## Cl diffusion along the coincidence interface of Rh(111) with two sheets of graphene, matched at 13:16 surface cells, rotated by 13.9°, graphene strained by -1.6% and -1.6%
r2SCAN+rVV10 results
remark: the same calculation in r2SCAN missed its lab check; an idealized interface
segregation energy referenced to the solute's lowest-energy site in bulk Rh (negative values favor segregation): -2.95 eV

## V_O with added S near the a-SiO2/a-InGaZnO4 interface, 6.4 Å into the amorphous InGaZnO4 from interface 1
r2SCAN results
remark: one site in one model; the glass itself may hold the carrier; includes a wider rearrangement of the stack; an unsure charge correction; the same calculation in HSE06 missed its lab check
defect level (+4/0) above EV of a-InGaZnO4: 1.04 eV

## bare hexagonal La2O3(0001), O atom (bonded to Mo, and to La of the surface; one of 2 alike) of intact adsorbed MoO2Cl2, coverage 0.83 per nm²
PBEsol ΔSCF on r2SCAN+rVV10 geometries results
remark: its lab check passed, but had no case like this; a little less sure, as it converged slowly
EB(O 1s) (adsorbate-free surface E_vac = 0, calibrated to one experimental line): 535.49 eV

## vitreous Hf2Si2O5N2, reaction Hf-O + HBr → Hf-Br + H-O of one molecule with one Hf-O bond, at one 2.02 Å bond picked for a low transition state, with the attacked Hf bonded to 3 O and 2 N, and the leaving O to 1 Si and 1 Hf at an angle of 104° to the bond
PBE0-D3(BJ) on r2SCAN+rVV10 geometries results
remark: the same calculation in r2SCAN+rVV10 missed its lab check on reaction energies; a learned potential made the glass; the search is unsure in glasses with a metal; the attacked bond doesn't fully break
reaction energy ΔE referenced to the isolated molecule and the bare glass, negative if favorable: 0.04 eV

## cleavage of WCl5* into WCl4* + Cl* on a tetragonal WSi2(112) slab terminated by Si and pre-covered by 4.8 CH3 per nm², 1.24 nm² cell
r2SCAN+rVV10//rev-vdW-DF2 results
remark: the same calculation in rev-vdW-DF2 missed its lab check on clean surfaces' barriers; the surface itself rearranges; the layer rearranges into a higher form than its reference, and a lower one may exist; getting through the layer probably has a higher barrier; it binds differently on the clean surface
change in apparent activation energy relative to the clean surface, both measured from the gas phase: 3.38 eV

## Ge, O_i–S_Ge center, at the measured lattice, charge +1, Cs symmetry, local vibrational mode: the highest of 3, an asymmetric Ge-O-Ge stretch
r2SCAN results
remark: the cell may be too small
harmonic frequency ω: 836 cm-1
harmonic mode frequency ω (64-site supercell, Brillouin zone sampled at one point): 851 cm-1
harmonic vibrational frequency with ¹⁸O substituted for ¹⁶O at the defect O atom: 792 cm-1

## amorphous ternary oxide containing indium and zinc in a mole ratio of 1 to 1, O atom (bonded to 1 In and 3 Zn; 3.32 Å from the defect) at interstitial H (charge -1; as a hydroxyl; nearest metals Zn at 2.5 Å, Zn at 2.5 Å, In at 2.6 Å, In at 2.9 Å and In at 3.1 Å)
r2SCAN results
remark: not checked against measurements; a learned potential made the glass; it may ionize in a larger cell; metals trap two of the electrons, and in HSE06 such forms are almost never as stable as charge +1; includes a lasting rearrangement of the glass; without the cell's charged background, about 0.2 eV higher per unit of positive charge; with the core hole its sign may differ
initial-state O 1s core-level binding energy shift relative to the O average in the defect-free film: -0.18 eV
initial-state O 1s core-level shift (CLS) from the same atom's binding energy in the pristine structure: 0.01 eV

## OH-terminated a-SiO2, 4.1 OH/nm², etch step (*O)Si(OH)3 + H2O(g) + H2O(g) → *OH + H2O(g) + Si(OH)4(g) (H2O breaking the last Si-O back bond, with a second H2O as the proton's relay; once the site has reacted with 1 H2O), at a site where one Si atom starts bonded to O at 1.61, O at 1.62, O at 1.63, O at 1.64 Å, 1.45 nm² cell
transition-state theory on HSE06-D3(BJ)//r2SCAN+rVV10 results
remark: r2SCAN+rVV10 missed its lab check on barriers; a higher saddle may lie on the way; one patch of a glass that a learned potential made; one site of one small amorphous model; the products lie above the transition state; the surface is metastable, as it has a lower form
log10 k_ads→TS (s⁻¹) at 25 °C, adsorbed state as reactant: -19.5
log10 k_ads→TS (s⁻¹) at 250 °C, adsorbed state as reactant: -6.3
log10 k_ads→TS (s⁻¹) at 600 °C, adsorbed state as reactant: 0.7

## short-circuited IrO2(100)/Hf0.5Zr0.5O2(001)/IrO2(100) capacitor with a polar Pca2_1 film and O-terminated electrodes, 8 cation planes thick, ordered alloy, rutile IrO2 strained to fit the film, abrupt single-domain model, polarization counted from cubic fluorite, with 1/2 N added for each outermost cation at its top interface
RPBE on r2SCAN+rVV10 geometries results
remark: not checked against measurements; an electrode reconstructed
interface-averaged electron Schottky barrier in the up-polarized state minus that in the down-polarized state: 0.80 eV
net energy change on reversing the polarization from down to up: -0.12 J m⁻²

## rutile SnO2 in P42/mnm, point defect Ni_Sn, charge -1, spin 3/2, about D2h symmetry, nucleus: Sn with 6 O at 2.03 to 2.09 Å, 3.68 Å from the atom with the most spin, mean of 4 alike
HSE06 results
remark: the ground state is unsure
integrated spin magnetization in the atom's Voronoi volume: 0.002 electrons
integrated p spin density inside the atomic PAW sphere: 0.001 electrons
integrated d spin density inside the atomic PAW sphere: 0.002 electrons
f-orbital spin population in the atom's PAW sphere: 0.001 electrons

## a-Si3N4 surface model with 4.3 NH2 sites and 4.3 NH sites per nm², etch step (*N)3Si(NH2) + HCl(g) → (*N)3SiCl + NH3(g) (HCl replacing NH2), at the Si that starts bonded to N at 1.73, N at 1.73, N at 1.79 and N at 1.79 Å, whose 1.73 Å bond breaks, 1.16 nm² cell
r2SCAN+rVV10 results
remark: a proton is already shared or passed in the adsorbed state; one patch of a glass that a learned potential made; one site of one small amorphous model; the saddle covers only a later part of the step; the surface is metastable, as it has a lower form
ΔE_ZPE, adsorbed reactant to TS: 0.00 eV

## vitreous Al2SiO5, reaction Si-O + HCl → Si-Cl + H-O of one molecule with one Si-O bond, mean over 3 typical bonds
rev-vdW-DF2 on r2SCAN+rVV10 geometries results
remark: the same calculation in r2SCAN+rVV10 missed its lab check on reaction energies; a learned potential made the glass; the search is unsure in glasses with a metal; many such bonds gave no path; at some sites it includes a lasting rearrangement of the glass
reaction energy ΔE referenced to the isolated molecule and the bare glass, negative if favorable: 1.60 eV

## CdTe, V_Te–V_Te center, charge 0, atom: Cd with 3 Te at 2.77 Å, 3.4 Å from the defect
r2SCAN results
ground-state q_Bader(Cd): 0.57 e
shift in the QTAIM atomic charge of Cd from its value in the defect-free crystal: -0.03 e

## clean (101)-oriented anatase-type TiO2 surface, surface O atom (bonded to 2 Ti, and to Al of the adsorbate; level with the adsorbate-free surface's top heavy atom) beside intact adsorbed AlEt3, coverage 0.86 per nm²
PBEsol ΔSCF on r2SCAN+rVV10 geometries results
remark: its lab check passed, but had no case like this; at best metastable, as a reacted form is lower
EB(O 1s) (adsorbate-free surface E_vac = 0, calibrated to one experimental line): 535.93 eV
binding energy offset of the oxygen 1s photoemission peak from the substrate's own peak: 0.26 eV

## reaction RhHF5* + H* → RhF5* + H2* on the Rh(111) surface
harmonic transition-state theory on optB88-vdW//rev-vdW-DF2 results
remark: the same calculation in rev-vdW-DF2 missed its lab check on barriers; the path's real top is probably higher; probably too high; only an estimate, as no saddle converged
common logarithm of the rate constant of the forward reaction in s⁻¹ per site, at 200 °C and unit coverages: 13.0
common logarithm of the rate constant of the forward reaction in s⁻¹ per site, at 300 °C and unit coverages: 13.1
common logarithm of the rate constant of the forward reaction in s⁻¹ per site, at 400 °C and unit coverages: 13.1
lg(k_rev/s⁻¹) at 300 °C, site-normalised, unit coverages: 8.8

## monoclinic HfO2, Ta_Hf–C_O center, charge +2, spin 1/2, on the O site with 3 Hf at a mean 2.08 Å, about C1 symmetry, nucleus: O with 1 C at 1.44 Å, 1 Ta at 2.19 Å and 2 Hf at 2.22 to 2.23 Å, 1.44 Å from the atom with the most spin
r2SCAN on HSE06 geometries results
eQV_zz/h at the ¹⁷O nucleus: -6.93 MHz
integrated spin magnetization in the atom's Voronoi volume: 0.074 electrons